{"formula": "alpha-MoO3", "case": "2D form, 2 layers thick", "xc": "r2SCAN+rVV10", "mean distance to the nearest neighbour [Å]": 1.759, "height between the outermost atoms [Å]": 13.20, "mean spacing of the layers [Å]": 6.944}